{"formula": "NaCl-type yttrium monoselenide", "case": "S_Se, on 1 of 27 sublattice sites", "xc": "vdW-DF3-opt2", "average DOS within approximately ±0.4 eV of the Fermi level [states/eV per atom]": 0.475}
{"formula": "ScRuSi", "sg": "P-62m, No. 189", "case": "Sn_Si (9-fold site), on 1 of 9 sublattice sites", "xc": "rMS-RPBEl", "average DOS within approximately ±0.4 eV of the Fermi level [states/eV per atom]": 0.293}
{"formula": "TiVMoCo", "sg": "P4mm", "xc": "HSEsol", "average DOS within approximately ±0.4 eV of the Fermi level [states/eV per atom]": 0.532}
{"formula": "ScNi2Ag", "sg": "P4/mmm, No. 123", "case": "Hf_Sc, on 1 of 8 sublattice sites", "xc": "r2SCAN+SOC", "average DOS within approximately ±0.4 eV of the Fermi level [states/eV per atom]": 0.490}
{"formula": "Zr6VNiO2", "sg": "Amm2, No. 38", "xc": "GGA-PBEsol", "average DOS within approximately ±0.4 eV of the Fermi level [states/eV per atom]": 0.831, "spin polarization near the Fermi level [%]": -3.33, "largest local spin magnetic moment μ_spin [μ_B]": 0.343, "mixing energy relative to Zr3NiO and Zr3VO in the Cmcm structure [meV/atom]": -1.514}
{"formula": "Zr2ZnIn", "sg": "P4/mmm, No. 123", "xc": "r²SCAN", "average DOS within approximately ±0.4 eV of the Fermi level [states/eV per atom]": 0.783}
{"formula": "Sr2Ag3GaAl4", "sg": "P-4m2, No. 115", "case": "Ar_i[0], cell size N_atoms = 30", "xc": "vdW-DF2", "average DOS within approximately ±0.4 eV of the Fermi level [states/eV per atom]": 0.426}
{"formula": "La6PdIn2", "sg": "P-62m", "xc": "r²SCAN", "average DOS within approximately ±0.4 eV of the Fermi level [states/eV per atom]": 1.256}